{"formula": "Li3Ti8O16", "sg": "P-4m2", "case": "neutral N interstitial, 27-atom cell", "xc": "PBE", "remark": "doubtful", "DOS near E_F (about ±0.4 eV) [states/eV per atom]": 0.244}